{"compound": "monoclinic Sr3Au2SnPb3", "space_group": "Cm", "method": "r²SCAN", "DOS near E_F (about ±0.4 eV) [states/eV per atom]": 0.375, "G_H [GPa]": 18.06, "polycrystalline Young's modulus (Hill) [GPa]": 47.23, "highest Γ-point phonon frequency of the simulation cell [cm^-1]": 148.1, "enthalpy of mixing ΔH_mix from the C2/m end members Sr3Au2Sn4 and Sr3Au2Pb4 [meV atom⁻¹]": 5.760, "ν_VRH": 0.307}
{"compound": "monoclinic Au6ZnGa", "space_group": "C2/m", "method": "N12", "remark": "doubtful", "DOS near E_F (about ±0.4 eV) [states/eV per atom]": 0.263}